DFT results

cobalt (Co) in P63/mmc, #194, randomly distributed P_Co substitutional defects, concentration of 3.1 per 100 lattice sites, magnetic moments initialized parallel, no lattice vibrations, isotropic average by LDA + Kubo-Greenwood on PBEsol geometries (remark: not checked against measurements) -> spin-resolved residual resistivity for spin aligned with the starting magnetization 39 μΩ cm, residual electrical resistivity of the down-spin subband alone (initial moments taken as spin up) 69 μΩ cm